Simulation summary

When C4H8N2Se4 in C2/m is calculated with HSE06+D3(BJ), the mean atomic volume is 15.3 A^3/atom. We ran HSE06 on CsBiTe2 in R3m, rhombohedral and found that its elastic stiffness constant C33 is 47.92 GPa, its elastic stiffness constant C44 is 14.80 GPa, its Poisson's ratio (Voigt–Reuss–Hill average) is 0.273, its aggregate compressional wave velocity V_P is 2.712 km/s, its polycrystalline transverse sound velocity is 1.515 km/s and its Θ_D (elastic) is 145.5 K. When MnTiVO4 in Cm, monoclinic ((010) biaxial strain, ε = -0.8%) is calculated with r2SCAN (remark: doubtful: the average over energy may be far from the value at the Fermi level itself, and can even change the other way), the density of states N(E) averaged over approximately E_F ± 0.2 eV is 0.196 states/eV per atom. We ran HSE06 on Ba4CoAu in C2/m, monoclinic (with the lattice vectors of Ba4PtAu) and found that its density of states N(E) averaged over approximately E_F ± 0.2 eV is 0.531 states/eV per atom. We ran LDA on Ta2NbWSe8 in Pmm2, orthorhombic (biaxially strained by +4.5% in the (010) plane, cell otherwise fixed) and found that its density of states N(E) averaged over approximately E_F ± 0.4 eV is 0.637 states/eV per atom. When C14H8Hg2I4S6 in P-1 (+1.5% biaxial strain in the (001) plane) is calculated with r2SCAN, the theoretical minimum direct energy gap is 2.157 eV. When Mn2CrS6 in C2/m, monoclinic is calculated with rev-vdW-DF2, the density of states N(E) averaged over approximately E_F ± 0.2 eV is 0.491 states/eV per atom, the degree of spin polarisation around E_F is 32.07 % and the maximum local spin moment is 2.798 Bohr magnetons. We ran DD-r2SCANH on Ca6W2N6O in R-3 (at 6 GPa) and found that its onset energy of strong light absorption (abs. coeff. 10/μm) is 2.787 eV, its reflectance R at λ = 589 nm is 20.12 %, its n(589 nm) is 2.627, its k at 589 nm is 0.000, its n(193 nm) is 2.466 and its k at 193 nm is 1.224. When CaMg2Ir in Cmcm, orthorhombic ((001) biaxial strain, ε = +0.5%) is calculated with SCAN+rVV10, the density of states N(E) averaged over approximately E_F ± 0.2 eV is 0.392 states/eV per atom. When TiS2 (titanium(IV) sulfide) in Pa-3, cubic is calculated with HSE06+D3(BJ) (remark: doubtful: it includes the strain energy of another functional's geometry), the E_form is -1.22 eV per atom. When TiS2 (A (low-temperature solid), P-3m1) is measured, the formation enthalpy is -407.1 kJ/mol, or -1.4064 eV/atom (298 K). We ran DSH on K2AgAuS2 in C2/m, monoclinic and found that its theoretical minimum direct energy gap is 4.273 eV. When C6H3Cl2NO2 in P21/m, monoclinic (under 2 GPa) is calculated with HSE06+D3(BJ), the theoretical band-gap energy is 3.09 eV.